First-principles data

1T-CoTe<sub>2</sub>, (0001) facet, Te-terminated, with Co beneath by r²SCAN+rVV10 → work function Φ 5.1 eV
Sc<sub>4</sub>Cu<sub>3</sub>Ag [P4/mmm], (001) facet, Ag-terminated, with Sc beneath by r²SCAN → work function Φ 3.9 eV
Sc<sub>4</sub>Pd<sub>2</sub>CuGa [R-3m], (10-11) facet, Pd-terminated, with Sc and Ga beneath by r²SCAN → work function Φ 3.6 eV
SrIrPdGaSn [P4/nmm], (001) facet, Sn-terminated, with 2 Pd beneath by r²SCAN → work function Φ 4.3 eV
Zr3TiBi2 [Immm], (011) surface, ending in half a plane of Ti over Bi by r²SCAN → work function Φ 3.9 eV
Mo<sub>5</sub>Al<sub>22</sub> [Fdd2], (110) facet, terminated by Mo (out of MoAl), with 2 Al (out of 5 Al), 2 Al (out of MoAl<sub>3</sub>), Mo (out of MoAl<sub>3</sub>), 2 Al (out of 3 Al), a half-occupied layer of Al, a half-occupied layer of Mo, 2 Al, 2 Al (out of 3 Al) and MoAl<sub>3</sub> beneath by r²SCAN → work function Φ 4.2 eV
Ni2In3 [P-3m1], (11-20) surface, ending in Ni2In3 over Ni2In3 by r²SCAN → work function Φ 4.5 eV
Sr2Ir4InSb3 [P-4m2], (100) surface, ending in SrIr2Sb2 over SrIr2InSb by r²SCAN → work function Φ 3.8 eV
Ti<sub>6</sub>SiN<sub>4</sub> [Cmcm], (001) facet, TiSi-terminated, with Ti beneath by r²SCAN → work function Φ 4.0 eV
Ca7Ni4Sn13 [P4/m], (110) surface, ending in Ca3Sn over Sn by r²SCAN → work function Φ 2.5 eV
Mg<sub>3</sub>Mo<sub>2</sub>Al<sub>18</sub> [Fd-3m], (111) facet, terminated by 6 Al, with 3 Al beneath by r²SCAN → work function Φ 4.1 eV
Pd<sub>3</sub>Te<sub>2</sub> [Cmcm], (001) facet, terminated by a half-occupied layer of PdTe, with Pd beneath by r²SCAN → work function Φ 4.8 eV
Hf6CoGa2 [P-62m], (11-20) surface, ending in Hf over 2 Hf by r²SCAN → work function Φ 3.8 eV
Eu3Ag2 [P4/mbm], (110) surface, ending in 2 Eu over Eu by r²SCAN → work function Φ 2.7 eV
NiPd<sub>5</sub> [P4/mmm], (100) facet, terminated by a half-occupied layer of Pd, with NiPd<sub>2</sub> beneath by r²SCAN → work function Φ 4.7 eV
TbPdIn [P-62m], (10-10) facet, TbPdIn-terminated, with In beneath by r²SCAN → work function Φ 3.8 eV